Task: estimate the r2SCAN meta-GGA result for ZrNbBi in I4/mmm.
Answer: CIELAB lightness L* 76, CIELAB red-green coordinate a* 0.00, CIE 1976 b* coordinate 3 and colour coordinate C* (CIELAB) 3

Q: What does r2SCAN meta-GGA give for ZrMoN2 in Pnma?
A: The CIELAB lightness L* is 72, the CIELAB red-green coordinate a* is -4, the CIE 1976 b* coordinate is 0.00 and the colour coordinate C* (CIELAB) is 4.

Q: What does r2SCAN meta-GGA give for YZr2Pd9 in P4/mmm?
A: The CIELAB lightness L* is 83, the CIELAB red-green coordinate a* is -2, the CIE 1976 b* coordinate is -2 and the colour coordinate C* (CIELAB) is 3.

Q: What does r2SCAN meta-GGA give for MgPtZn in P-6m2?
A: The CIELAB lightness L* is 86, the CIELAB red-green coordinate a* is -3, the CIE 1976 b* coordinate is 4 and the colour coordinate C* (CIELAB) is 5.

Task: estimate the r2SCAN meta-GGA result for MoMn5 in F-43m.
Answer: CIELAB lightness L* 84, CIELAB red-green coordinate a* 1, CIE 1976 b* coordinate 3 and colour coordinate C* (CIELAB) 3

Q: What does r2SCAN meta-GGA give for BaIr in P6_3/mmc?
A: The CIELAB lightness L* is 73, the CIELAB red-green coordinate a* is 5, the CIE 1976 b* coordinate is -3 and the colour coordinate C* (CIELAB) is 6.

Q: What does r2SCAN meta-GGA give for Pd7AgGa2 in I4/mmm?
A: The CIELAB lightness L* is 80, the CIELAB red-green coordinate a* is -1, the CIE 1976 b* coordinate is 5 and the colour coordinate C* (CIELAB) is 5.

Task: estimate the r2SCAN meta-GGA result for Sr3Zn7Al2 in R-3m.
Answer: CIELAB lightness L* 85, CIELAB red-green coordinate a* 3, CIE 1976 b* coordinate 2 and colour coordinate C* (CIELAB) 3